Calculated properties

| crystal | method | remark | result |
|---|---|---|---|
| P-4m2 Ga2AsP (112) [zincblende (110)]/P2_1/c La2Si2O7 (011) junction | r2SCAN+rVV10 | - | W_sep 0.79 J/m2; minimum interfacial distance 1.96 Å; interface dipole 2.92 eV |
| crystalline Mo3ZrC4 on amorphous ZrO2 | r2SCAN | a learned potential made the glass; this method failed its lab check | effective gate work function φ_m,eff 4.009 eV |